First-principles data

| Crystal | Space group | System | Theory | Remark | Result |
|---|---|---|---|---|---|
| Mo3Ni2O8 | #186 | (0001) biaxial strain, ε = +1% | GGA-PBEsol | doubtful: this method may have relaxed the cell to another structure than the given one | volume 11.1 Å³ per atom |
| TaW2Co | Fm-3m | - | DFT-LDA | not the ground state | net magnetic moment 0.31 μB per atom |
| MoCrNb4B4 | #83 | - | PBEsol+SOC | - | theoretical band gap 0.00 eV |
| Fe10Si | #12 | FM | GGA-PBEsol | - | net magnetic moment 1.83 μB per atom |